Calculated properties

compound, space group, method, DOS near EF (about ±0.2 eV) [states/eV per atom]
CsPtF6, R-3m, vdW-DF3-opt2, 1.652
Zr5Zn4Ga, P4/mmm, DFT (PBEsol), 0.654